Computed values

With HSE06, we obtain for cubic Rb<sub>2</sub>TeBr<sub>6</sub> a calculated direct band gap of 2.72 eV.